Calculated properties

- InGa2BSb4 (space group R3m), 4 GPa: HSE06 calculated energy gap 0.00 eV
- Pd5GaP (space group P4/mmm): r²SCAN cell volume per atom 14.8 Å³ per atom
- ZnInGeN3 (space group Cc): PBEsol CBM effective mass 0.11 m_0
- CH4N2Se (space group Pmc2_1), strained +5.4% in shear between [100] and [001]: HSE06+BSE exciton binding energy (lowest direct state) 1.045 eV, E_opt (first bright exciton) 3.406 eV, refractive index at λ = 589 nm from the Bethe–Salpeter equation 2.050
- Sn3Ge5Se8 (space group Cm), Cm-ordered, unlike-pair fraction 25%: sX-LDA calculated minimum direct energy gap 1.131 eV
- ytterbium oxysulfide (Yb2O2S) (space group P-3m1), 3 GPa: N12-SX cell volume per atom 15.1 Å³ per atom
- YFeB (space group P4/nmm): r²SCAN+SOC DOS near EF (about ±0.2 eV) 0.706 states/eV per atom, maximum spin magnetic moment on a single atom 1.236 Bohr magnetons, maximum absolute m_orb over all atomic sites 0.025 Bohr magnetons
- SrAuO2 (space group C2/m), uniaxial strain ∥ [010]: -0.5%: HSE06 cell length a 7.096 angstrom, b-axis length 9.822 angstrom, c-axis length 3.642 angstrom, ρ_calc 8.285 g/cc, avg. NN distance rNN 2.157 angstrom, shortest Sr–neighbor distance in the first coordination shell 2.579 angstrom
- C11H24Cl6In2Te2 (space group P-1): HSE06+D3 calculated energy gap 4.62 eV
- Nb3Te2 (space group I4/mmm): rev-vdW-DF2 formation energy per atom -0.34 eV/atom
- C24H16 (space group P21), at 4 GPa: rVV10 (remark: doubtful) reciprocal of the direction-averaged inverse hole effective mass 1.727 m_0
- aluminum trichloride (AlCl3) (space group R-3), with the lattice vectors of CoCl3: rev-vdW-DF2 C33 60.05 GPa, C44 10.52 GPa, Poisson's ratio (Hill) 0.285
- VNi7 (space group Fm-3m), biaxially strained by +3% in the (001) plane: PBEsol ρ_calc 8.899 g/cc, avg. NN distance rNN 2.454 angstrom, shortest Ni–neighbor distance in the first coordination shell 2.454 angstrom, longest Ni bond length in the first coordination shell 2.537 angstrom, relative change in the (001) interplanar spacing -3.865 %
- FePd5 (space group R32): EAM (force field) cell volume per atom 14.3 Å³ per atom
- CuInSb (space group I4mm): HSE06 (remark: doubtful) average vF 11.91 10⁵ m/s
- TaFe (space group Pm-3m), spins tetrahedral: LDA DOS near EF (about ±0.4 eV) 1.179 states/eV per atom, maximum spin magnetic moment on a single atom 0.775 Bohr magnetons
- In3AsS3 (space group Cm), biaxially strained by -2.25% in the (010) plane: SCAN0 calculated energy gap 2.18 eV
- Pd2Ge2TeSe (space group P2_1): r²SCAN DOS near EF (about ±0.4 eV) 0.263 states/eV per atom
- CaPdP (space group P6_3/mmc), biaxially strained by +1% in the (10-10) plane: PET-OMat-S (machine-learned potential) cell volume per atom 20.6 Å³ per atom
- SrPbZn2O2S2 (space group P3m1), uniaxial strain ∥ [11-20]: +1.2%: LDA calculated energy gap 2.10 eV
- YMn2SnSi (space group I4mm), +2% [110] uniaxial strain, lateral dimensions fixed: PBEsol avg. NN distance rNN 2.533 angstrom, shortest Si–neighbor distance in the first coordination shell 2.346 angstrom, longest Si bond length in the first coordination shell 2.346 angstrom
- In6AlAs6P (space group R3m): r²SCAN ρ_calc 5.208 g/cc, avg. NN distance rNN 2.578 angstrom, cell length a 4.255 angstrom, c-axis length 72.99 angstrom, mean distance d_avg of the 4 nearest atoms from the P site 2.532 angstrom
- HfTa2TiO8 (space group P2/m), at 5 GPa: PBEsol+DMFT largest long-lived d-shell local moment in the paramagnetic state 0.848 Bohr magnetons, highest instantaneous on-site magnetic moment of the d electrons 1.339 Bohr magnetons, quasi-particle mass in units of the bare band mass 2.417
- MnFe3B4 (space group Pmm2): PBEsol modulus of rigidity (Hill average) 169.5 GPa, VRH Young's modulus 427.6 GPa, Poisson's ratio (Hill) 0.262, polycrystalline longitudinal elastic wave velocity vl 8.624 km/s, shear sound speed (polycrystalline) 4.900 km/s, θD from the mean sound velocity 817.3 K